Q: What does PET-OMat-S (machine-learned potential) give for titanium molybdenum nitride (Ti2MoN3) [#71]?
A: The softest optical mode frequency at q = 0 (negative if unstable) is -170.3 cm⁻¹.

Task: estimate the RPBE result for cubic strontium titanate [#221] (+2% biaxial strain parallel to (111), zero out-of-plane strain).
Answer: strain energy 11.37 meV per atom and average in-plane stress (σ_xx + σ_yy)/2 (tensile > 0) 6.891 GPa

Task: estimate the HSE06 result for lead zirconium niobium oxide (Pb3ZrNb2O9) [#65] (with the lattice vectors of Pb3ZrTi2O9).
Answer: calculated band-gap energy 0.00 eV

Q: What does optB88-vdW give for Hf2TiNiSi4 [Pm]?
A: The density of states within about 0.2 eV of the Fermi energy is 0.567 states/eV per atom.

Task: estimate the PBE result for tin cobalt germanide (SnCoGe) [#61].
Answer: net spin moment 0.00 μB per atom

Task: estimate the HSE06@PBE result for SnSi5C6 [#156] (under 1.5 GPa pressure).
Answer: calculated band-gap energy 1.56 eV

Q: What does r²SCAN give for magnesium manganese fluoride (MgMn2F8) [#97]?
A: The net spin moment is 0.00 μB per atom.

Task: estimate the PET-OMat-S (machine-learned potential) result for In2SbAs [#216].
Answer: E_f -0.15 eV per atom

Q: What does SevenNet-0 (machine-learned potential) give for YGe2SbTe5 [#156] (P3m1-type order, 30% pairs of dissimilar atoms) (remark: doubtful: it includes the strain energy of another functional's geometry)?
A: The energy relative to the P3m1 ordering with 20% unlike pairs is 6.105 meV per atom.

Task: estimate the PBE+D3(BJ) result for Hf3SSe4Te [#156].
Answer: E_f -1.30 eV per atom

Task: estimate the MACE-MPA-0 (machine-learned potential) result for the Ir-Co-Cu-Al compound IrCoCu2Al4 [#35] (+1.5% uniaxial strain parallel to [010]).
Answer: strain energy 2.308 meV per atom and σ_uniaxial (tensile > 0) 3.822 GPa

Task: estimate the PBE result for Sc2Ta2Al3GaSi4 [C2] (-1% biaxial strain in the (001) plane).
Answer: cell volume per atom 16.4 Å^3/atom